MS0 predicts that Si7C4Ge3 (space group P1) has an average DOS within approximately ±0.4 eV of the Fermi level of 0.077 states/eV per atom.
SCAN+rVV10 gives Ir substituting for Nb in Nb3Au (space group Pm-3n) (1 in 24) (remark: doubtful: it includes the strain energy of another functional's geometry) an energy of substitution of -0.5 eV.
DFT-r2SCAN predicts that Be8Se5O3 (space group Cm, monoclinic) has a formation energy of -1.4 eV/atom.
DFT-PBEsol predicts that Ti2Mn3PdCd2 (space group Fmmm, orthorhombic) (remark: doubtful) has a net magnetic moment μ of 0.6 μB per atom.
DFT-HSE06 gives the Co_{Ni} defect in ScRhNi4 (space group F-43m, cubic) (1 in 16) (remark: doubtful: the cells may be in different spin or electronic states, so their differences needn't come from the stated change) an average DOS within approximately ±0.4 eV of the Fermi level of 0.332 states/eV per atom, a spin polarization P close to the Fermi level of -22.36 %, a net spin magnetic moment per cell of 13.72 μB and a maximum local spin moment of 2.285 μB.
r2SCAN+rVV10 predicts that the thortveitite-type cobalt pyroarsenate (110) surface (14.9 Å film) has a maximum local spin moment of 2.675 μB.
MACE-MPA-0 (machine-learned potential) gives TiV4Pt5 (space group P4/mmm, tetragonal) (remark: without LO-TO splitting) a highest-frequency Γ mode without LO–TO splitting of 268 cm⁻¹.
PET-OMat-S (machine-learned potential) gives the ScAuIn (10-10) surface (space group P-62m, hexagonal) (4.4 Å film) a surface formation energy of 1.0 J m⁻².
DFT-r2SCAN gives the neutral V_{Pt} defect in Mg3Pt2Au (space group P4/mmm, tetragonal) (54-atom cell, from the pure elements) a ΔE_f of 1.9 eV.
r2SCAN+SOC gives V substituting for Ti (site 4 of 4) in HfTi7N8 (space group C2/m) (1 in 21) an average DOS within approximately ±0.4 eV of the Fermi level of 0.424 states/eV per atom.
WC predicts that Pb4SnSe2Te3 (space group I4mm, tetragonal) (remark: doubtful: the gap is so narrow that the bands may be inverted) has a direction-averaged hole mass m_h (harmonic mean) of 0.182 m_0.
DFT-r2SCAN gives the ZrRh2 (100) surface (space group Pnma, orthorhombic) (8.3 Å film) a WF of 3.9 eV.
DFT-HSE06 gives Sc4Sb3AsO12 (space group R3m) a mass per unit volume of 4.567 g/cm^3, a mean nearest-neighbour distance of 1.960 Å, a lattice parameter a of 11.64 Å, a cell parameter along the c axis of 7.550 Å, an average distance from As to its 3 nearest neighbors of 1.802 Å and an average distance from Sb to its 3 nearest neighbors of 1.994 Å.
DFT-r2SCAN predicts that As substituting for Se (next to 3 Cu and 1 Hf) in Cu2HfSe2Te (space group P-1) (1 in 8) has an energy of substitution of 1.6 eV.
DFT-r2SCAN predicts that the TiVSi4 (001) surface (space group C2/m, monoclinic) (14.2 Å film) has a mean nearest-neighbour distance of 2.446 Å, a film thickness measured between the outermost atomic centers of 12.55 Å and a minimum nearest-neighbour distance of 2.348 Å.
DFT-PBEsol gives Ni3Cu5In4 (space group P-3m1) an average DOS within approximately ±0.4 eV of the Fermi level of 0.420 states/eV per atom.
r2SCAN+rVV10 predicts that KNa7O4 (space group Imm2, orthorhombic) (remark: doubtful: it includes the strain energy of another functional's geometry) has a formation energy referenced to the P42/mnm phases of K2O and Na2O of 16.32 meV per atom.
DFT (LDA) predicts that CuAuAg7 (space group P312, trigonal) (remark: doubtful: it includes the strain energy of another functional's geometry) has a formation energy referenced to the P-31m phases of Au2Ag7 and Cu2Ag7 of -7.111 meV per atom.
HSE12 gives the Y5IrZn4 (110) surface (space group P4/mmm, tetragonal) (9.9 Å film) a theoretical bandgap of 0.0 eV.
DFT-PBEsol gives BaAg2Bi2 (space group P4/nmm, tetragonal) (remark: without LO-TO splitting) a highest-frequency Γ mode without LO–TO splitting of 144 cm⁻¹.
DFT-r2SCAN gives a neutral Li vacancy in Li2HgSiSe4 (space group I-42m) (32-atom cell, from the pure elements) a ΔE_f of 3.4 eV.
DFT-HSE06 predicts that the RhGa4 (001) surface (space group P-421c, tetragonal) (9.7 Å film) has a theoretical bandgap of 0.0 eV.
HSE12s predicts that a (010) surface slab of Ce2Ru2Al (about 10 Å thick) has a theoretical bandgap of 0.0 eV.
DFT-PBEsol gives MgTl2SiSe4 (space group I-42m) an average volume per atom of 26 Å3/atom.
DFT-PBEsol gives the neutral V_{Nb} defect in TiNbWN3 (space group P-6, hexagonal) (36-atom cell, from the pure elements) a ΔE_f of 3.7 eV.
DFT-r2SCAN gives Li substituting for Ti in TiAl2 (space group I41/amd) (1 in 8) a lattice parameter a of 3.948 Å, a cell parameter along the c axis of 24.21 Å, a doped-site bond distance d_avg, averaged over the 12 nearest neighbours of 2.822 Å and a relative variation of the volume per atom of 0.098 %.
DFT-PBEsol gives Mg6In2N (space group Fm-3m) an average volume per atom of 19 Å3/atom.
r2SCAN+SOC predicts that the La3Pd2Si2N3 (100) surface (space group I4/mmm, tetragonal) (7.7 Å film) has a WF of 2.9 eV.
DFT-PBEsol predicts that CoPdMnNi (space group C2/m, monoclinic) has a theoretical bandgap of 0.0 eV.
DFT-PBEsol predicts that the Co5InAl4 (110) surface (space group P4/mmm, tetragonal) (4.0 Å film) has a WF of 4.5 eV.
DFT-r2SCAN predicts that the neutral Cl_{Os} defect in OsTlCl6 (space group R-3m, rhombohedral) (32-atom cell) has a net spin magnetic moment per cell of 3 μB and a maximum local spin moment of 1.761 μB.
DFT-r2SCAN gives Sb substituting for As (8-fold site) in RbZn4As3 (space group P4/mmm) (1 in 12) a theoretical electronic gap between occupied and empty levels of 0.190 eV.